DFT results

Compound, System, Theory, Remark, "Mo 3d XPS chemical shift in the initial-state picture, measured from the mean line position inside the electrode [eV]"
amorphous Al2O3 sandwiched between Mo(110) electrodes with 6.2 additional O atoms/nm², model's only Mo atom bonded to ten Mo and one O in the electrode in a stack, PBEsol on r²SCAN geometries, "atoms' shifts narrowly missed their lab check; one small model of the interface; the stack has a lower, rebuilt form", 0.14